Simulation summary

r2SCAN+rVV10 gives hafnium gallium carbide (Hf4GaC2) (Cmcm, No. 63) a formation energy of -0.86 eV per atom.

DFT (r2SCAN) predicts that TaNb3 intermetallic (Fm-3m, No. 225) has a formation energy of 0.00 eV per atom.